Q: What does r2SCAN meta-GGA give for carbon at the coincidence-site-lattice interface between copper (111) and tantalum-terminated rock-salt TaN(111) (preferred site, area per solute 0.72 nm², surface cell ratio 13:9, relative rotation 13.9°, residual TaN strain -2.3% / -2.3%) (remark: an idealized interface, with no sites tried inside the TaN; the partner has distorted)?
A: The shortest C-Cu distance from the solute is 1.93 Å, the shortest C-Ta distance from the solute is 2.09 Å, the Bader charge of the C solute is -1.45 e and the Voronoi volume of the C solute is 9.0 Å³.

Q: What does r2SCAN meta-GGA give for C at the Σ9 (114)[1-10] symmetric tilt grain boundary in fcc Cu (most stable site, one solute atom per 1.08 nm²)?
A: The shortest C-Cu distance from the solute is 1.97 Å, the Bader charge of the C solute is -1.03 e and the Voronoi volume of the C solute is 7.2 Å³.

Task: estimate the r²SCAN+rVV10 result for C at the coherent interface of Cu(111) with two sheets of h-BN (most stable site, one solute atom per 0.66 nm², matched at 1:1 surface cells, rotated by 0°, BN strained by 0.7% and 0.7%) (remark: an idealized interface, with no sites tried inside the BN).
Answer: shortest C-Cu distance from the solute 1.87 Å, Bader charge of the C solute -1.00 e, Hirshfeld magnetic moment of the C solute 0.00 μB and Voronoi volume of the C solute 7.2 Å³